Simulation summary

compound & symmetry & case & theory & result \\
\hline
PtY2 & #62 & wavelength: 633, thickness: 10 & r2SCAN meta-GGA & C* 10; planar-surface α_s 48 %; light transmittance τ_v of a layer of thickness 10 nm under daylight illumination 27 %; width of the spectral range with hyperbolic behavior 0.00 eV; reflectance contrast between polarisations at 633 nm 2 points \\
Cd2SrBa & #225 & wavelength: 633, thickness: 10 & DFT (PBE) & C* 16; planar-surface α_s 34 %; light transmittance τ_v of a layer of thickness 10 nm under daylight illumination 41 %; width of the spectral range with hyperbolic behavior 0.00 eV; reflectance contrast between polarisations at 633 nm 0 points \\
SrZrWN3 & P3m1 & wavelength: 633, thickness: 10 & DFT (PBEsol) & C* 22; planar-surface α_s 51 %; VLT of a 10 nm film 30 %; width of the spectral range with hyperbolic behavior 0.00 eV \\
WTaTe4 & #6 & wavelength: 633, thickness: 10 & r2SCAN meta-GGA & C* 3; planar-surface α_s 62 %; light transmittance τ_v of a layer of thickness 10 nm under daylight illumination 35 %; width of the spectral range with hyperbolic behavior 0.13 eV; reflectance contrast between polarisations at 633 nm 8 points \\
GaRhGe & #216 & wavelength: 800, thickness: 10 & DFT (PBEsol) & C* 5; planar-surface α_s 33 %; light transmittance τ_v of a layer of thickness 10 nm under daylight illumination 29 %; width of the spectral range with hyperbolic behavior 0.00 eV; reflectance contrast between polarisations at 800 nm 0 points \\
HfGeSe & #129 & wavelength: 633, thickness: 10 & r2SCAN meta-GGA & C* 3; planar-surface α_s 53 %; light transmittance τ_v of a layer of thickness 10 nm under daylight illumination 33 %; width of the spectral range with hyperbolic behavior 0.43 eV; reflectance contrast between polarisations at 633 nm 5 points \\
In2Cd2Mg4Te & #139 & wavelength: 800, thickness: 10 & DFT (PBE) & C* 3; planar-surface α_s 15 %; light transmittance τ_v of a layer of thickness 10 nm under daylight illumination 24 %; width of the spectral range with hyperbolic behavior 0.00 eV; reflectance contrast between polarisations at 800 nm 0 points \\
Ga6Pt2Pd & #164 & wavelength: 633, thickness: 10 & DFT (PBEsol) & C* 23; planar-surface α_s 24 %; light transmittance τ_v of a layer of thickness 10 nm under daylight illumination 45 %; width of the spectral range with hyperbolic behavior 0.00 eV; reflectance contrast between polarisations at 633 nm 1 points; volume-normalized absorption cross-section of a small spherical particle in water, averaged over λ = 400–700 nm 24.7 μm² per μm³ \\